DFT results

Crystal & Symmetry & System & Theory & Remark & Result \\
\hline
Si$_{44}$N$_{62}$H$_{26}$ model of a-SiN:H with 20% hydrogen content & - & one Xe atom, lowest-energy site in one cell, centered 2.17 Å from the nearest atom of the pristine glass, shortest contact Xe–H 2.53 Å & rev-vdW-DF2 on r²SCAN+rVV10 geometries & not checked against measurements; the glass is a bond-switching model & ΔE$_{sol}$ (free gas → dissolved state, negative if exothermic) 1.02 eV \\
the reaction ZnCl2* → ZnCl* + Cl* on Ir(111) & - & - & r²SCAN+rVV10//rev-vdW-DF2 & the same calculation in rev-vdW-DF2 missed its lab check & energy barrier for the surface reaction from the adsorbed initial state 0.25 eV; E$_{TS}$ relative to the gas-phase reactant -1.94 eV \\
tetragonal barium titanate & No. 99 & $\mathrm{Ta_{Ba}}$ defect, at the chemical-potential limit giving the lowest formation energy, Δμ(Ta) = -0.71 eV, Δμ(Ba) = -2.29 eV (elemental references) & r²SCAN with HSE06 band edges & the perfect host is probably unstable at 0 K; not checked against measurements & defect formation energy at the valence band maximum (q = +3) -6.56 eV; formation energy (E$_F$ = E$_g$/2) -1.60 eV \\
vacuum-separated ZrO$_2$ (101) slab containing 3 cation planes and constructed from the tetragonal structure (space group P42/nmc) & - & Miller indices referred to a 3.6 × 3.6 × 5.2 Å cell, 4 H$_2$O adsorbed per 45 Å² surface cell on each side & r²SCAN+rVV10 & not checked against measurements & cation Bader charge averaged over cation layer 1 on both sides (layer 1 = outermost) 2.69 e; cation Bader charge averaged over cation layer 2 on both sides (layer 1 = outermost) 2.69 e \\
beta-silicon nitride & - & $\mathrm{C_{Si}}$–$\mathrm{O_{i}}$ pair, charge -1, spin 1/2, about C1 symmetry, nucleus: Si with 4 N at 1.71 to 1.75 Å, 1.71 Å from the atom with the most spin & r²SCAN on HSE06 geometries & this charge is never the stable one; the isotropic part lacks core polarization & Si-29 contact hyperfine constant 32.9 MHz; ²⁹Si anisotropic hyperfine parameter b (with A∥ = a + 2b) -0.73 MHz \\
amorphous InGaZnO4 of low density (5.24 g/cm³) & - & In atom (bonded to 5 O at 2.07 to 2.25 Å), defect-free, quenched sample 6 & LAK on r²SCAN geometries & such values missed their lab check, which had only other elements; a learned potential made the glass & C_Q(¹¹⁵In) -293 MHz \\
inward diffusion of N at the Si-terminated MnP-type RhSi(011) surface & - & axes b < a < c, 1.3 N atoms/nm², from its most stable site on the surface to that up to 2.15 Å deep & rev-vdW-DF2 & not checked against measurements & overall barrier height excluding zero-point energy 1.57 eV; zero-point energy correction to the barrier 0 eV; pre-exponential factor at 300 °C 5.2e+12 s⁻¹ \\
4H-silicon carbide & No. 186 & $\mathrm{Ca_{Si}}$ defect, at the k site of Si, total magnetic moment 2 μ_B for q = 0 and 1 μ_B for q = -1 & r2SCAN & the spin is unsure; such barriers missed their lab check, and real ones can be far lower & E$_b$ (Marcus), electron capture, q = 0 2.17 eV; Marcus barrier height for hole trapping at the defect with charge -1 0.24 eV \\